First-principles data

Na2HgIn3 (space group Pmm2) by r2SCAN → light transmittance τv of a 10 nm layer 33 %
HfNTe (space group Pmmn, no. 59) by r2SCAN+rVV10 → light transmittance τv of a 10 nm layer 76 %
YIrH3 (space group Cmcm, no. 63) by r2SCAN → light transmittance τv of a 10 nm layer 49 %
Li2Sb (space group P-62c, no. 190) by r2SCAN → light transmittance τv of a 10 nm layer 53 %
Na3PtH4 (space group Cmcm, no. 63) by r2SCAN → light transmittance τv of a 10 nm layer 78 %
Sr2IrAuN (space group P4/mmm) by r2SCAN → light transmittance τv of a 10 nm layer 36 %
Sc2CBi (space group R-3m, no. 166) by r2SCAN → light transmittance τv of a 10 nm layer 30 %
AgI2Br4 (space group P1, no. 1) by r2SCAN+rVV10 → light transmittance τv of a 10 nm layer 73 %